{"compound": "reactant complex of the gas-phase reaction MoH2Cp2 + HOSiH2OSiH2OH → MoH(OSiH2OSiH2OH)Cp2 + H2", "system": "singlet; path: direct proton transfer from the second OH; second reactant: a molecular model of a pair of neighbouring silanols; surface modeled: silica", "method": "PBE0-D3(BJ)//ωB97X-D3(BJ)", "remark": "not checked against measurements", "enthalpy minus the summed enthalpies of the isolated reactants, all at 298 K [kJ mol⁻¹]": -61.8}
{"compound": "the product complex of the gas-phase abstraction RhH(PF3)4 + CH3 → Rh(PF3)4 + CH4", "system": "doublet", "method": "r2SCAN-D4//ωB97X-D3(BJ)", "remark": "not checked against measurements", "enthalpy minus the summed enthalpies of the isolated reactants, all at 298 K [kJ mol⁻¹]": -112.6}
{"compound": "reactant complex of the gas-phase protolysis Rh(hfac)(CO)2 + (CH3)3CNH2 → Rh((CH3)3CNH)(CO)2 + Hhfac", "system": "singlet; Hhfac: hexafluoroacetylacetone (enol), hfac: hexafluoroacetylacetonate", "method": "PBE0-D3(BJ)//ωB97X-D3(BJ)", "remark": "not checked against measurements", "enthalpy minus the summed enthalpies of the isolated reactants, all at 298 K [kJ mol⁻¹]": -44.4}
{"compound": "product complex of the gas-phase abstraction Pt(MeCp)(CH3)3 + O → Pt(MeCp)(CH2)(CH3)2 + OH", "system": "spin triplet", "method": "ωB97M-V//ωB97X-D3(BJ)", "remark": "not checked against measurements", "enthalpy minus the summed enthalpies of the isolated reactants, all at 298 K [kJ mol⁻¹]": -39.1}
{"compound": "pre-reactive complex for gas-phase ligand exchange between NbF5 and SiCl(CH3)3 to form NbClF4 and SiF(CH3)3", "system": "calculated as a singlet", "method": "PBE0-D3(BJ)//ωB97X-D3(BJ)", "remark": "not checked against measurements", "enthalpy minus the summed enthalpies of the isolated reactants, all at 298 K [kJ mol⁻¹]": -37.4}
{"compound": "the reactant complex of the gas-phase protolysis Cu(iPr-amd) + HN(CH3)2 → Cu(N(CH3)2) + HiPr-amd", "system": "singlet; HiPr-amd: N,N'-diisopropylacetamidine, iPr-amd: N,N'-diisopropylacetamidinate", "method": "r2SCAN-D4//ωB97X-D3(BJ)", "remark": "not checked against measurements", "enthalpy minus the summed enthalpies of the isolated reactants, all at 298 K [kJ mol⁻¹]": -149.3}
{"compound": "intermediate of the gas-phase ligand exchange Ni(CH2CHCH2)Cp + Ga(CH3)3 → Ni(CH3)Cp + Ga(CH2CHCH2)(CH3)2", "system": "singlet state, after bond formation but before bond cleavage", "method": "ωB97M-V//ωB97X-D3(BJ)", "remark": "not checked against measurements", "enthalpy minus the summed enthalpies of the isolated reactants, all at 298 K [kJ mol⁻¹]": 32.1}
{"compound": "the product complex of the gas-phase ligand exchange Ti(CH3)2Cp2 + AlCl3 → Ti(CH3)Cp2Cl + Al(CH3)Cl2", "system": "singlet", "method": "r2SCAN-D4//ωB97X-D3(BJ)", "remark": "not checked against measurements", "enthalpy minus the summed enthalpies of the isolated reactants, all at 298 K [kJ mol⁻¹]": -138.2}